First-principles data

At the DFT (r2SCAN) level, cubic Ca6 N1 O1 Si2 in Fm3̄m shows a modulus of elasticity in shear of 44.6 GPa, an elastic modulus (E) of 109 GPa, a Poisson's ratio of 0.22, a calculated density of 2.55 g/cm3, a bulk modulus (K) of 64.2 GPa and a universal anisotropy index (5G_V/GR + KV/KR − 6) of 0.15. According to r2SCAN+rVV10, monoclinic Co2 Pd1 S12 Ta4 in C2/m has a modulus of elasticity in shear of 20.8 GPa, an elastic modulus (E) of 54.0 GPa, a Poisson's ratio of 0.30, a calculated density of 6.16 g/cm3, a bulk modulus (K) of 36.2 GPa and a universal anisotropy index (5G_V/GR + KV/KR − 6) of 11.